DFT results

Within HSE06, a substitutional manganese impurity at the aluminum site in alpha-aluminum(III) oxide (space group No. 167) (lowest-energy structure taken separately for each charge) (remark: the supercell may bias an open shell's anisotropy; not checked against measurements) is found to have a transition level above the valence band top at a hydrostatic volume change of -1.5% (+1/0) of 2.765 eV, a transition level above the valence band top at a hydrostatic volume change of +1.5% (+1/0) of 2.636 eV, a transition level above the valence band top at -2% biaxial strain in the (001) plane (+1/0) of 2.796 eV, a transition level above the valence band top at +2% biaxial strain in the (001) plane (+1/0) of 2.388 eV, a transition level above the valence band top at -1% strain under uniaxial stress along [100] in the most favourable orientation (+1/0) of 2.679 eV and a transition level above the valence band top at +1% strain under uniaxial stress along [100] in the most favourable orientation (+1/0) of 2.606 eV.

A pair made of a gallium monovacancy and a nitrogen monovacancy in wurtzite gallium mononitride (space group No. 186) (lowest-energy structure taken separately for each charge) was studied in HSE06 (remark: its two charges lie on unlike sites or axes; not checked against measurements), where its transition level above the valence band top at a hydrostatic volume change of -1.5% (-1/-2) equals 1.828 eV, its transition level above the valence band top at a hydrostatic volume change of +1.5% (-1/-2) equals 1.833 eV, its transition level above the valence band top at -2% biaxial strain in the (001) plane (-1/-2) equals 1.676 eV, its transition level above the valence band top at +2% biaxial strain in the (001) plane (-1/-2) equals 1.799 eV, its transition level above the valence band top at -1% strain under uniaxial stress along [100] in the most favourable orientation (-1/-2) equals 1.816 eV and its transition level above the valence band top at +1% strain under uniaxial stress along [100] in the most favourable orientation (-1/-2) equals 1.836 eV.

A pair made of the carbon interstitial and the hydrogen interstitial in diamond cubic elemental silicon (space group No. 227) (lowest-energy structure taken separately for each charge) was studied in HSE06, where its transition level above the valence band top at a hydrostatic volume change of -1.5% (0/-1) equals 1.021 eV, its transition level above the valence band top at a hydrostatic volume change of +1.5% (0/-1) equals 1.079 eV, its transition level above the valence band top at -2% biaxial strain in the (001) plane in the most favourable orientation (0/-1) equals 0.880 eV, its transition level above the valence band top at -1% strain under uniaxial stress along [110] in the most favourable orientation (0/-1) equals 0.964 eV and its transition level above the valence band top at +1% strain under uniaxial stress along [110] in the most favourable orientation (0/-1) equals 1.012 eV.

Within HSE06, a substitutional yttrium impurity at the silicon site in 4H-carborundum (lowest-energy structure taken separately for each charge) (remark: not checked against measurements) is found to have a transition level above the valence band top at a hydrostatic volume change of -1.5% (0/-1) of 0.822 eV, a transition level above the valence band top at a hydrostatic volume change of +1.5% (0/-1) of 0.780 eV, a transition level above the valence band top at -2% biaxial strain in the (001) plane (0/-1) of 0.767 eV, a transition level above the valence band top at +2% biaxial strain in the (001) plane (0/-1) of 0.650 eV, a transition level above the valence band top at -1% strain under uniaxial stress along [100] in the most favourable orientation (0/-1) of 0.753 eV and a transition level above the valence band top at +1% strain under uniaxial stress along [100] in the most favourable orientation (0/-1) of 0.762 eV.

A substitutional tin impurity at the hafnium site in monoclinic hafnium(IV) oxide (lowest-energy structure taken separately for each charge) was studied in HSE06 (remark: the supercell may bias an open shell's anisotropy; not checked against measurements), where its transition level above the valence band top at a hydrostatic volume change of -1.5% (+1/0) equals 0.172 eV, its transition level above the valence band top at a hydrostatic volume change of +1.5% (+1/0) equals 0.206 eV, its transition level above the valence band top at -2% biaxial strain in the (001) plane (+1/0) equals 0.181 eV, its transition level above the valence band top at +2% biaxial strain in the (001) plane (+1/0) equals 0.242 eV, its transition level above the valence band top at -1% strain under uniaxial stress along [100] (+1/0) equals 0.188 eV and its transition level above the valence band top at +1% strain under uniaxial stress along [100] (+1/0) equals 0.184 eV.

Within HSE06, a pair made of a substitutional fluorine impurity at the oxygen site and the hydrogen interstitial in ordered Hf$_{0.5}$Zr$_{0.5}$O$_{2}$ (space group No. 7) (ordered phase of the alloy, minimum-energy defect configuration at each q) (remark: the pair may not be bound; not checked against measurements) is found to have a transition level above the valence band top at a hydrostatic volume change of -1.5% (+2/0) of 3.816 eV, a transition level above the valence band top at a hydrostatic volume change of +1.5% (+2/0) of 3.827 eV, a transition level above the valence band top at +2% biaxial strain in the (001) plane (+2/0) of 3.868 eV, a transition level above the valence band top at -1% strain under uniaxial stress along [100] (+2/0) of 3.780 eV and a transition level above the valence band top at +1% strain under uniaxial stress along [100] (+2/0) of 3.854 eV.

Within HSE06, Y on Al's site next to a vacancy of Al in wurtzite AlN (space group P63mc) (in its lowest form at each charge) (remark: its two charges lie on unlike sites or axes; not checked against measurements) is found to have a transition level above the valence band top at a hydrostatic volume change of -1.5% (-2/-3) of 2.942 eV, a transition level above the valence band top at a hydrostatic volume change of +1.5% (-2/-3) of 2.806 eV, a transition level above the valence band top at -2% biaxial strain in the (001) plane (-2/-3) of 3.490 eV, a transition level above the valence band top at +2% biaxial strain in the (001) plane (-2/-3) of 2.372 eV, a transition level above the valence band top at -1% strain under uniaxial stress along [100] in the most favourable orientation (-2/-3) of 2.970 eV and a transition level above the valence band top at +1% strain under uniaxial stress along [100] in the most favourable orientation (-2/-3) of 2.759 eV.